At the r²SCAN+rVV10 level, PtY4AsTe2 [P2/m] shows a unscreened plasma energy of free electrons of 2.69 eV, a least unscreened plasma energy over polarisations of 2.30 eV, a lowest plasmon of 14.95 eV, a sunlight absorbed by an opaque piece of 62 %, a daylight through a 10 nm film of 56 % and a width of hyperbolic range of 0.00 eV.
According to r2SCAN, YScCu4 [Immm] has a volume of 16.9 Å³/atom.
According to r2SCAN, LaBaSi2 [Cmcm] (remark: metallic, and in good metals electrons carry most of the heat) has an electronic thermal conductivity by Wiedemann Franz at 300 K of 12 W/(m K), a bulk over shear modulus of 1.31, a longitudinal sound speed of 4.35 km/s, a transverse sound speed of 2.67 km/s, a mean sound speed of 2.95 km/s, a Debye temperature of 284 K and a minimum lattice thermal conductivity of 0.56 W/(m K).
According to r2SCAN, Cu2Pd9Sc [P4/mmm] has a permittivity at 633 nm (ε1) of -9.0 and a permittivity at 633 nm (ε2) of 18.
At the r2SCAN level, SrTaO2N [Cc] shows a hydrostatic bulk modulus of 150 GPa.
At the r²SCAN+rVV10 level, HfZrBi4 [I422] (remark: metallic, and in good metals electrons carry most of the heat) shows a bulk over shear modulus of 2.11, a longitudinal sound speed of 3.41 km/s, a transverse sound speed of 1.83 km/s, a mean sound speed of 2.05 km/s, a Debye temperature of 206 K and a minimum lattice thermal conductivity of 0.45 W/(m K).
According to r²SCAN+rVV10, C22H28N2O4 [P-1] has an elastic constant (C45) of -0.1 GPa, an elastic constant (C46) of 2.3 GPa and an elastic constant (C56) of -3.7 GPa.
According to r2SCAN, AuPtSr3 [P2_1/c] has a volume of 32.9 Å³/atom.
At the r²SCAN + SOC level, ZnTl2Br8 [C2/m] shows a valence spin splitting of 0.00 meV, a valence spin splitting coefficient α of 0.00 eV Å, a conduction spin splitting of 0.00 meV and a conduction spin splitting coefficient α of 0.00 eV Å.
According to r2SCAN, Li5Na3Cl8 [R-3m] has an electron mass (in the ab plane) of 0.46 m_e and an electron mass (along c) of 0.45 m_e.
According to r2SCAN, Hf6MnTe2 [P-62m] has a mean Bader basin volume (Hf) of 18.0 Å³, a mean Bader basin volume (Mn) of 20.2 Å³ and a mean Bader basin volume (Te) of 28.9 Å³.
At the r²SCAN+rVV10 level, Cs2CuAmCl6 [Fm-3m] shows a formation energy of -2.06 eV/atom.
At the r²SCAN+rVV10 level, CsH2I [Pmmn] shows an electron effective mass of 1.00 m_e.
At the r²SCAN + SOC level, PtNaCsBr6 [P312] shows a r2SCAN gap with the coupling of 1.94 eV.
According to r2SCAN, monocalcium silicate [C2/m] has an energy above hull of 32 meV/atom, a cohesive energy of 6.30 eV/atom and a density of 3.18 g/cm³. As measured, CaSiO3 (amorphous) has a density of 2.898 g/cm³.
According to r2SCAN, InNi2Sm2 [Cmmm] has a mean Bader basin volume (Sm) of 19.5 Å³, a mean Bader basin volume (Ni) of 18.2 Å³ and a mean Bader basin volume (In) of 30.6 Å³.